Simulation summary

Crystal	Case	Method	Remark	Result
transition state for B penetration into the Mo(100) surface	1.3 B atoms per nm², between the lowest-energy site up to 2.15 Å below the surface and the lowest-energy site 2.15–4.3 Å below it	rev-vdW-DF2	-	B height above the topmost atoms of the clean surface -3.21 Å; closest boron–molybdenum contact distance 2.12 Å; partial charge on B from Bader analysis -0.78 e
transition-state structure for B diffusing into Ti₅Si₃(0001) (Si/Ti termination)	B coverage 2.1 atoms/nm², between the most stable surface site and the most stable subsurface site up to 2.15 Å deep	rev-vdW-DF2	-	B height above the topmost atoms of the clean surface 0.30 Å; closest boron–silicon contact distance 2.00 Å; closest boron–titanium contact distance 2.04 Å; partial charge on B from Bader analysis -1.41 e
subsurface interstitial B under the Ru(10-11) surface	1.5 B atoms/nm², most stable site up to 2.15 Å deep	rev-vdW-DF2	a host atom moved far off its site	B height above the topmost atoms of the clean surface -0.42 Å; closest boron–ruthenium contact distance 1.98 Å; partial charge on B from Bader analysis 0.08 e
TS for inward diffusion of B at Si-terminated NiSi₂(111)	B coverage 2.0 atoms/nm², between the most stable surface site and the most stable subsurface site up to 2.58 Å deep	rev-vdW-DF2	the saddle leads to a state with a displaced host atom	B height above the topmost atoms of the clean surface -0.93 Å; closest boron–nickel contact distance 1.96 Å; closest boron–silicon contact distance 2.03 Å; partial charge on B from Bader analysis -1.29 e
boron interstitial in the subsurface region of tetragonal WSi₂(112) (Si-terminated)	1.2 × 10¹⁴ B atoms/cm², most stable position in the 2.15–4.3 Å depth range	rev-vdW-DF2	-	B height above the topmost atoms of the clean surface -2.99 Å; closest boron–silicon contact distance 2.00 Å; closest boron–tungsten contact distance 2.40 Å; partial charge on B from Bader analysis -1.68 e
TS for inward diffusion of B into the stepped Rh(211) surface	B coverage 1.4 atoms/nm², between the most stable surface site and the most stable subsurface site up to 2.15 Å deep	rev-vdW-DF2	-	B height above the topmost atoms of the clean surface -1.45 Å; closest boron–rhodium contact distance 1.88 Å; partial charge on B from Bader analysis 0.57 e